Simulation summary

| Formula | System | Theory | Remark | 298 K enthalpy referenced to the isolated reactants [kJ/mol] |
|---|---|---|---|---|
| complex between the products AlH$_{2}$Cl and HCl of the gas-phase AlHCl$_{2}$ + H$_{2}$ protolysis | spin singlet | ωB97M-V//ωB97X-D3(BJ) | not checked against measurements | 115.6 |
| the reactant complex of the gas-phase protolysis Ti(CH3CH(CH3)O)4 + N2H4 → Ti(CH3CH(CH3)O)3(NH2NH) + CH3CH(CH3)OH | singlet | PW6B95-D3(BJ)//ωB97X-D3(BJ) | not checked against measurements | -50.7 |